{"formula": "clean (111) surface of cubic bixbyite In2O3 following hydrogen adsorption to a coverage of 10.1 atoms/nm²", "case": "1.78 nm^2 surface supercell", "xc": "RPBE//r²SCAN+rVV10", "remark": "a rebuilt layer, which a real surface needn't reach; electrons probably enter the slab's conduction band, so it's sensitive to the cell and method", "shift of the vacuum level from the unmodified surface (against the potential deep in the slab) [eV]": -1.13}
{"formula": "hydroxylated anatase TiO2(001), with 4.7 terminal OH per nm², after replacing 4.7 OH per nm² by Br", "case": "1.28 nm² cell", "xc": "HSE06//r²SCAN+rVV10", "shift of the vacuum level from the unmodified surface (against the potential deep in the slab) [eV]": 0.64}